First-principles data

HSE06 on r2SCAN geometries predicts that a Zn atom (bonded to 4 O; 3.94 Å from the defect) at an O vacancy holding one H (charge -1; as H on metal; the missing O was bonded to 1 Ga and 3 Zn; nearest metals Zn at 2.0 Å, Ga at 2.0 Å, In at 2.1 Å, Zn at 2.8 Å and Ga at 2.9 Å) in melt-quenched amorphous InGaZnO4 (quench rate 3 K/ps) (remark: such values missed their lab check; a learned potential made the glass; metals trap two of the electrons, and in HSE06 such forms are almost never as stable as charge +1) has a QCC C_Q for Zn-67 of 19.7 MHz.